Compound & Space group & Method & net magnetic moment μ [μB/atom] \\
\hline
NbV₂Sn & Ama2 & r2SCAN meta-GGA & 0.25 \\